Simulation summary

- monoclinic Zr₅FeAl₄ intermetallic (Cm): r2SCAN largest site-resolved magnetic moment 2.76 μB, saturation magnetization 0.00 T, magnitude of the spin polarization at the Fermi level 0.0 %, lowest energy among non-FM spin configurations, referenced to FM -39 meV per magnetic atom